Simulation summary

Task: estimate the DFT (PBE) result for W4GeSi7 in Pm (+1.6% biaxial strain in the (001) plane).
Answer: near-Fermi-level density of states (DOS, window half-width ≈ 0.4 eV) 0.168 states/eV per atom, ΔE vs. the undeformed cell 10.99 meV atom⁻¹ and direction-averaged in-plane stress σip (positive for tension) 7.783 GPa